r²SCAN predicts that Y4Co3Ga16 in P4/mmm (r2SCAN structure) has a product ρλ of resistivity and mean free path (constant mean free path, along a) of 30.4 ×10⁻¹⁶ Ω m², a product ρλ of resistivity and mean free path (constant mean free path, along c) of 103 ×10⁻¹⁶ Ω m² and a product ρλ of resistivity and mean free path (constant mean free path, from the conductivity's mean over directions) of 39.8 ×10⁻¹⁶ Ω m².
r2SCAN+rVV10 gives an inhibitor layer of pentanenitrile (bound by BuCN + H* → C5H10N*) on non-crystalline Al$_{2}$O$_{3}$ with 7.2 surface OH groups per square nanometer (in-plane cell area 1.11 nm², areal density of 0.9 molecules/nm²) (remark: one patch of a glass that a learned potential made; sensitive to the site; the slab has a lower form; this layer may not form) a mean length of the C-O bonds to the surface of 1.33 Å, a mean Bader charge of a molecule's largest adsorbed fragment of 0.54 e and a change in the cell's dipole moment from the uninhibited surface (positive if its positive end points outward) of -0.20 e Å.